DFT-r2SCAN run on AuZnCuSiTe4 in I-4, No. 82 finished: density = 6.45 g/cm³, energy above competing phases = 33 meV/atom, cohesive energy = 3.02 eV/atom
r2SCAN+U run on HgCu2Rb4O4 in Pbam, No. 55 finished: magnetic moment = 0.00 μB per atom